{"compound": "single Rh adatom at a square-microfacet (A-type) step on the Os(0001) surface", "method": "transition-state theory on RPBE with r2SCAN+rVV10's prefactor", "remark": "the same calculation in r2SCAN+rVV10 missed its lab check on barriers", "rate per path of hopping on the terrace (25 °C) [s⁻¹]": 2500, "rate per path of hopping on the terrace (100 °C) [s⁻¹]": 180000, "rate per path of hopping on the terrace (250 °C) [s⁻¹]": 2.2e+07, "rate per path of hopping on the terrace (400 °C) [s⁻¹]": 3.3e+08}
{"compound": "single magnesium adatom at a close-packed step of Ir(100)", "method": "transition-state theory on RPBE with r2SCAN+rVV10's prefactor", "remark": "the same calculation in r2SCAN+rVV10 missed its lab check on barriers", "rate per path of hopping on the terrace (25 °C) [s⁻¹]": 510, "rate per path of hopping on the terrace (100 °C) [s⁻¹]": 52000, "rate per path of hopping on the terrace (250 °C) [s⁻¹]": 1e+07, "rate per path of hopping on the terrace (400 °C) [s⁻¹]": 1.9e+08}